DFT results

Calculations on Ag9InSnSb (P4mm, tetragonal) with MACE-MPA-0 (machine-learned potential) yield a formation energy from the elements of -0.01 eV per atom.

With MACE-MPA-0 (machine-learned potential), we obtain for Zn3InScO6 (R3m, rhombohedral) a formation energy from the elements of -2.04 eV per atom.